| Formula | Case | Method | Remark | Total electron-impact ionization cross section at 12 eV [Å²] | Total electron-impact ionization cross section at 15 eV [Å²] | Total electron-impact ionization cross section at 20 eV [Å²] | Total electron-impact ionization cross section at 30 eV [Å²] | Total electron-impact ionization cross section at 50 eV [Å²] | Total electron-impact ionization cross section at 70 eV [Å²] |
|---|---|---|---|---|---|---|---|---|---|
| gaseous [ZnBr2]2 | name: zinc dibromide dimer | binary-encounter-Bethe (BEB) theory on G0W0 levels//ωB97X-D3(BJ) | not checked against measurements | 0.820 | 4.08 | 9.10 | 15.6 | 20.5 | 21.3 |
| gaseous SiMe3(O2CH) | name: (formato)trimethylsilane | binary-encounter-Bethe (BEB) theory on G0W0 levels//ωB97X-D3(BJ) | not checked against measurements | 0.226 | 1.56 | 5.44 | 11.3 | 16.3 | 17.5 |
| gaseous AsHCl2 | name: dichloroarsine | binary-encounter-Bethe (BEB) theory on G0W0 levels//ωB97X-D3(BJ) | not checked against measurements | 0.248 | 1.78 | 4.62 | 8.28 | 10.9 | 11.1 |
| gaseous ZrCl3(OCH2CF3) | name: trichloro(2,2,2-trifluoroethoxo)zirconium | binary-encounter-Bethe (BEB) theory on G0W0 levels//ωB97X-D3(BJ) | not checked against measurements | 0.0316 | 2.12 | 6.68 | 13.8 | 20.3 | 22.2 |
| gaseous AsO2 | name: arsenic dioxide | binary-encounter-Bethe (BEB) theory on G0W0 levels//ωB97X-D3(BJ) | not checked against measurements | 0.0233 | 0.539 | 1.89 | 3.86 | 5.71 | 6.26 |
| gaseous V(O)H3 | name: trihydridooxovanadium | binary-encounter-Bethe (BEB) theory on G0W0 levels//ωB97X-D3(BJ) | not checked against measurements | 0.00122 | 0.760 | 2.32 | 4.30 | 5.90 | 6.37 |
| gaseous InCl3(NH3) | name: amminetrichloroindium | binary-encounter-Bethe (BEB) theory on G0W0 levels//ωB97X-D3(BJ) | not checked against measurements | 0.362 | 2.88 | 6.84 | 12.2 | 16.5 | 17.4 |
| gaseous ReO3(NH2) | name: amidotrioxorhenium | binary-encounter-Bethe (BEB) theory on G0W0 levels//ωB97X-D3(BJ) | not checked against measurements | 0.0687 | 0.930 | 3.23 | 6.77 | 10.2 | 11.3 |